Calculated properties

compound & system & method & remark & interatomic distance from the attacked Al center to the leaving-group O [Å] & Al(attacked)–H(attacking, from the molecule) distance [Å] & H–H separation between the attacking and transferring atoms of the molecule [Å] & d(O_leaving–H_transferred) [Å] \\
\hline
amorphous phase of Zr$_2$Al$_2$O$_7$ & reaction Al-O + H2 → Al-H + H-O of one molecule with one Al-O bond, at one 1.86 Å bond picked for a low transition state, with the attacked Al bonded to 5 O, and the leaving O to 2 Al and 2 Zr at angles of 90°, 132° and 140° to the bond, in the product & r2SCAN+rVV10 & a learned potential made the glass; other bonds change too & 3.03 & 1.70 & 1.21 & 1.03 \\